Computed values

We ran transition-state theory on ωB97M-V//r2SCAN+rVV10 on the reaction O-H* + MoCp2H2 → O-MoH2(C5H5)* + CpH (MoCp2H2 = bis(cyclopentadienyl)dihydridomolybdenum) on amorphous HfO2 surface bearing 6.7 OH groups per nm² (1.19 nm² supercell, gas pressure 10 Pa) (remark: r2SCAN+rVV10 missed its lab check on sticking probabilities; one patch of a glass that a learned potential made) and found that its log10 of the surface reaction rate constant relative to the adsorbed state, k in s⁻¹, T = 250 °C is -11.5.
We ran transition-state theory on rev-vdW-DF2//r2SCAN+rVV10 on the reaction O-[C3H9Si]* + TiI4 → O-TiI3* + [C3H9Si]I at a full inhibitor layer of (dimethylamino)trimethylsilane (bound by SiMe3(NMe2) + H* → SiC3H9* + C2H7N; 0.7 per nm²) on SiOCH model surface of methylated a-SiO2 (2.8 Si-CH3/nm², 1.4 OH/nm²) (1.45 nm² supercell, gas pressure 10 Pa) (remark: not checked against measurements; one patch of a glass that a learned potential made; the slab may have a lower form; with estimated vibrations) and found that its log10 of the surface reaction rate constant relative to the adsorbed state, k in s⁻¹, T = 400 °C is -2.6.